First-principles data

According to DFT-PBEsol, the (100) surface of La2FeAlO6 (I4/m) (10.8 Å film) (remark: not the ground state) has a conduction band minimum below the vacuum level of 4.53 eV.

At the DFT (LDA) level, a (11-20)-oriented MgPb3S4 surface (R-3m, no. 166) (8.1 Å film) shows a conduction band minimum below the vacuum level of 3.47 eV.

At the HSE12 level, the (100) surface of AgCl (P42/mnm) (14.1 Å film) shows a conduction band minimum below the vacuum level of 4.24 eV. When AgCl (Fm-3m) is measured, the electron affinity is 3 eV.

At the HISS level, a (010)-oriented PtGeTe surface (Pca2_1, no. 29) (6.3 Å film) shows a conduction band minimum below the vacuum level of 4.59 eV.

According to DFT-PBEsol, a (010)-oriented BaV2O6 surface (P2_1/c, no. 14) (5.3 Å film) has a conduction band minimum below the vacuum level of 3.68 eV.

At the DFT (r2SCAN) level, a (010)-oriented YbNiC2 surface (Amm2, no. 38) (4.5 Å film) (remark: 4f levels left out) shows a conduction band minimum below the vacuum level of 3.64 eV.

According to SCAN, a (11-20)-oriented Sn2Ge3Se2Te3 surface (R3m, no. 160) (6.3 Å film) has a conduction band minimum below the vacuum level of 4.29 eV.

At the WC level, a (110)-oriented K3NbSe2Te2 surface (Fmm2, no. 42) (20.2 Å film) shows a conduction band minimum below the vacuum level of 3.61 eV.

According to MS2, a (11-20)-oriented MgCd2Se3 surface (P-3m1, no. 164) (7.9 Å film) has a conduction band minimum below the vacuum level of 4.54 eV.

At the DFT-PBEsol level, a (100)-oriented Pb3SnSe4 surface (I4/mmm, no. 139) (12.1 Å film) shows a conduction band minimum below the vacuum level of 3.58 eV.

At the N12-SX level, a (11-20)-oriented Rb4SeTe surface (R-3m, no. 166) (11.6 Å film) shows a conduction band minimum below the vacuum level of 1.40 eV.

According to hybrid DFT (HSE06), a (001)-oriented YAgSe2 surface (P2_12_12_1, no. 19) (20.4 Å film) has a conduction band minimum below the vacuum level of 4.26 eV.

According to TPSS, a (100)-oriented Rb2SrSnTe4 surface (I-42m, no. 121) (13.0 Å film) has a conduction band minimum below the vacuum level of 3.81 eV.

At the DFT (r2SCAN) level, a (11-20)-oriented B2PSb surface (R3m, no. 160) (6.9 Å film) shows a conduction band minimum below the vacuum level of 4.69 eV.

According to hybrid DFT (HSE06), a (100)-oriented RbLiCl2 surface (Cmcm, no. 63) (10.2 Å film) has a conduction band minimum below the vacuum level of 1.33 eV.

According to DFT-PBEsol, the (010) surface of Ca2MgO3 (Immm) (11.6 Å film) has a conduction band minimum below the vacuum level of 1.18 eV.